unsupported single-layer h-BN containing one N monovacancy (V_N) with a single Se atom on it, the relaxed defect's two sides differ, and one is called the upper by HSE06-D3(BJ) on r2SCAN+rVV10 geometries (remark: r2SCAN+rVV10 missed the one such barrier measured; only between two bound sites, not for getting free; leaving the opening costs more; partly strain, at r2SCAN+rVV10's lattice constant) -> barrier to pass through the sheet from where it lands (from above) 3.26 eV, barrier to pass through the sheet from where it lands (from below) 3.26 eV
beta-Si3N4 [P63/m], Al on Si's site, charge 0, spin 1/2, about Cs symmetry, nucleus: Si with 4 N at 1.73 to 1.74 Å, 4.25 Å from the atom with the most spin, mean of 2 alike by DD-PBE0 on HSE06 geometries -> spin density integrated over the atom's Voronoi cell 0.000 electrons